{"compound": "CaHfB4C4", "space_group": "P4/m, No. 83", "method": "PBEsol", "near-Fermi-level density of states (DOS, window half-width ≈ 0.2 eV) [states/eV per atom]": 0.093}
{"compound": "OsNi2Si", "space_group": "Fm-3m", "system": "on the lattice of MnNi2Si", "method": "LDA", "near-Fermi-level density of states (DOS, window half-width ≈ 0.2 eV) [states/eV per atom]": 0.962, "avg. Fermi velocity vF [10⁵ m/s]": 2.175, "highest spin moment of any atom [μ_B]": 0.000}
{"compound": "Cu2AuSn", "space_group": "F-43m", "method": "PBEsol", "near-Fermi-level density of states (DOS, window half-width ≈ 0.2 eV) [states/eV per atom]": 0.235, "avg. Fermi velocity vF [10⁵ m/s]": 10.99}
{"compound": "Ti", "space_group": "Fm-3m", "method": "PBE", "near-Fermi-level density of states (DOS, window half-width ≈ 0.2 eV) [states/eV per atom]": 1.718, "avg. Fermi velocity vF [10⁵ m/s]": 3.391, "polycrystalline shear modulus in the Voigt-Reuss-Hill approximation [GPa]": 37.71, "Young's modulus E in the Hill approximation [GPa]": 101.3, "C11 [GPa]": 133.3, "C12 [GPa]": 94.80, "measured": "Ti (P63/mmc): shear modulus 43.8 GPa (293 K, isotropic aggregate), Young's modulus 107 GPa (>99% pure)"}
{"compound": "LiPdCd2", "space_group": "Fm-3m, No. 225", "system": "at 5 GPa", "method": "rev-vdW-DF2", "near-Fermi-level density of states (DOS, window half-width ≈ 0.2 eV) [states/eV per atom]": 0.317, "avg. Fermi velocity vF [10⁵ m/s]": 10.90, "polycrystalline shear modulus in the Voigt-Reuss-Hill approximation [GPa]": 26.69, "Young's modulus E in the Hill approximation [GPa]": 73.74, "C11 [GPa]": 112.6, "C12 [GPa]": 99.15}
{"compound": "InPS2", "space_group": "P-6m2", "method": "PBEsol", "near-Fermi-level density of states (DOS, window half-width ≈ 0.2 eV) [states/eV per atom]": 0.332, "avg. Fermi velocity vF [10⁵ m/s]": 6.273}
{"compound": "Ti2ZrS3Se3", "space_group": "P3m1, No. 156", "system": "+3% strain applied along the [1-100] axis", "method": "rev-vdW-DF2", "remark": "doubtful", "near-Fermi-level density of states (DOS, window half-width ≈ 0.2 eV) [states/eV per atom]": 0.214}
{"compound": "La3Ag3Si2Ge", "space_group": "P-6, No. 174", "system": "+0.5% isotropic strain within the (0001) plane", "method": "PBEsol", "remark": "doubtful", "near-Fermi-level density of states (DOS, window half-width ≈ 0.2 eV) [states/eV per atom]": 0.182}
{"compound": "HgGeAsBi", "space_group": "R3m, No. 160", "method": "LDA", "near-Fermi-level density of states (DOS, window half-width ≈ 0.2 eV) [states/eV per atom]": 0.515, "avg. Fermi velocity vF [10⁵ m/s]": 3.668}
{"compound": "Ti3AlGe", "space_group": "Pm-3m, No. 221", "method": "r²SCAN", "near-Fermi-level density of states (DOS, window half-width ≈ 0.2 eV) [states/eV per atom]": 0.878}
{"compound": "TaAl", "space_group": "P4/mmm, No. 123", "method": "PBE", "remark": "doubtful", "near-Fermi-level density of states (DOS, window half-width ≈ 0.2 eV) [states/eV per atom]": 0.343}
{"compound": "Mg2AgSn2", "space_group": "I41/amd", "method": "PBE", "near-Fermi-level density of states (DOS, window half-width ≈ 0.2 eV) [states/eV per atom]": 0.418}